First-principles data

r2SCAN meta-GGA gives Cu4PtLa (P-6m2) a field gradient Vzz (Pt) of -14.9 ×10²¹ V/m² and a field gradient's asymmetry (Pt) of 0.00. r²SCAN+U shifted to the HSE06 gap gives Li3Co2Fe2O8 (P-1) a computed onset above band gap of 0.11 eV, an onset of direct absorption at 10 per μm of 2.90 eV, a direct absorption at 589 nm of 0.00 per μm and an efficiency of an ideal solar cell 0.5 μm thick by direct absorption of 10.0 %. r2SCAN meta-GGA gives IrRhZr4 (I422) a field gradient Vzz (Ir) of -16.4 ×10²¹ V/m², a field gradient's asymmetry (Ir) of 0.00, a quadrupole coupling size (Ir) of 324 MHz and a highest NQR line (Ir) of 162 MHz. r2SCAN meta-GGA predicts that the Mössbauer hyperfine parameters of 197Au in AuLaSi2 (Cmcm) has a quadrupole splitting (Au) of -0.33 mm/s, a field gradient Vzz (Au) of -3.02 ×10²¹ V/m² and a field gradient's asymmetry (Au) of 0.52. r2SCAN meta-GGA predicts that the Mössbauer hyperfine parameters of 197Au in AuPtMg4La2 (Amm2) has a quadrupole splitting (Au) of 3.23 mm/s, a field gradient Vzz (Au) of 29.7 ×10²¹ V/m² and a field gradient's asymmetry (Au) of 0.39. DD-RSH-CAM gives Al on C's site in Sc4C3 (I-43d) a transition level above valence band (0/-1) of 0.05 eV and a transition level below conduction band (0/-1) of 0.81 eV. r2SCAN meta-GGA predicts that V6Ru5Pt (Immm) has a sizes of spin moments (with spin-orbit coupling, Pt) of 0.22 μB and a net spin moment (with spin-orbit coupling) of 6.56 μB per formula unit. HSE06+SOC gives NbKS2 (P63/mmc) a undoped Seebeck coefficient (600 K) of -13 μV/K. r²SCAN+rVV10 shifted to the HSE06 gap gives C36H30N4 (P-1) a refractive index at 589 nm of 2.15. r2SCAN meta-GGA predicts that the aluminum–carbon complex (Al_Si–C_O) in α-quartz SiO2 (remark: Al_Si–C_O(-3) is lower with its parts further apart; Al_Si–C_O(-3) may not be converged) has a transition level above valence band (-2/-3) of 5.71 eV. r2SCAN meta-GGA gives HfTi3Mn8 (P3m1) an energy above hull of 2 meV/atom. r2SCAN meta-GGA gives AuMg3Ba (P21/m) a field gradient Vzz (Au) of 21.6 ×10²¹ V/m² and a field gradient's asymmetry (Au) of 0.94. r²SCAN with HSE06 band edges gives Nb on Hf's site in Lu4Hf3O12 (P-1) (site 1a at 0 0 0, in the growth that favours it most) a formation energy with Fermi level at valence band top (charge +1) of -3.70 eV, a formation energy with Fermi level at valence band top (charge 0) of 0.46 eV, a formation energy with Fermi level at valence band top (charge -1) of 5.47 eV, a formation energy with Fermi level at valence band top (charge -2) of 10.81 eV and a formation energy with Fermi level at valence band top (charge -3) of 16.19 eV. r2SCAN meta-GGA gives CoLa2BaS5 (I4/mcm) an electron mass (in the ab plane) of 3.8 m_e and an electron mass (along c) of 2.4 m_e. r2SCAN meta-GGA gives SrLaPt2Zn2 (P-3m1) a field gradient Vzz (Pt) of 22.6 ×10²¹ V/m² and a field gradient's asymmetry (Pt) of 0.00. HSE06 hybrid DFT predicts that the tin–vacancy complex (Sn_Ga–V_O) in monoclinic Ga2O3 (remark: at or just beyond a band edge in HSE06) has a transition level above valence band (+1/-1) of 4.29 eV and a transition level below conduction band (+1/-1) of -0.09 eV. HSE06+SOC predicts that holes in SrBi2O6 (P-31m) (remark: The holes are so heavy that they may hop rather than move in bands, which the calculation assumes) has a highest power factor over relaxation time (300 K) of 21 ×10¹⁰ W/(m K² s), a highest power factor over relaxation time (600 K) of 24 ×10¹⁰ W/(m K² s) and a highest power factor over relaxation time (900 K) of 25 ×10¹⁰ W/(m K² s). r²SCAN with HSE06 band edges predicts that a gadolinium-for-magnesium substitution (Gd_Mg) in Al2MgSiN4 (I-42m) (remark: further charges may be stable; 4f levels left out) has a transition level above valence band (+1/0) of 4.40 eV and a transition level below conduction band (+1/0) of 0.08 eV. r2SCAN meta-GGA predicts that RuAuAl2 (Cmmm) has a field gradient Vzz (Au) of -21.9 ×10²¹ V/m² and a field gradient's asymmetry (Au) of 0.90. r2SCAN meta-GGA predicts that the Mössbauer hyperfine parameters of 193Ir in IrLa (P63/mmc) has a quadrupole splitting (Ir) of -6.85 mm/s, a field gradient Vzz (Ir) of -44.4 ×10²¹ V/m² and a field gradient's asymmetry (Ir) of 0.00. r2SCAN meta-GGA predicts that AuTi2Zr (Ama2) has a field gradient Vzz (Au) of 1.46 ×10²¹ V/m² and a field gradient's asymmetry (Au) of 0.50. r²SCAN+rVV10 and r²SCAN gives AuLaSrSeS2 (Cmcm) a hole polaron mass of 1.9 m_e. r2SCAN meta-GGA gives IrV2Nb (P42/mmc) a field gradient's asymmetry (V) of 0.24. r²SCAN+SOC predicts that Cu2YLaO2Te2 (P4mm) has a undoped Seebeck coefficient (a, 600 K) of 676 μV/K and a undoped Seebeck coefficient (c, 600 K) of -940 μV/K.